DFT results

r2SCAN+rVV10 run on BaSrVS4 (P21/m) finished: formation energy from the elements = -1.88 eV atom⁻¹
r2SCAN+U+rVV10 run on MgCoCl4 (#10) finished: formation energy from the elements = -1.60 eV atom⁻¹
DFT (r2SCAN) run on CuSbAsO6 (#15) finished: formation energy from the elements = -1.21 eV atom⁻¹
DFT (r2SCAN) run on Mg2PdPt5 (#55) finished: formation energy from the elements = -0.60 eV atom⁻¹
DFT (r2SCAN) run on Na5TlS4 (#11) finished: formation energy from the elements = -1.08 eV atom⁻¹
DFT (r2SCAN) run on Na3TmSi2O7 (#173) finished: formation energy from the elements = -2.93 eV atom⁻¹
DFT (r2SCAN) run on HfCoRhIn (F-43m) finished: formation energy from the elements = -0.59 eV atom⁻¹
r2SCAN+rVV10 run on NaCuSnCl6 (#163) finished: formation energy from the elements = -1.28 eV atom⁻¹
DFT (r2SCAN) run on SrCrPu2N4 (Cmcm) finished: formation energy from the elements = -1.23 eV atom⁻¹
r2SCAN+rVV10 run on PbYInBr6 (#163) finished: formation energy from the elements = -1.44 eV atom⁻¹
DFT (r2SCAN) run on V2Pt (#69) finished: formation energy from the elements = -0.38 eV atom⁻¹
r2SCAN+rVV10 run on La3P2S (P-3m1) finished: formation energy from the elements = -2.08 eV atom⁻¹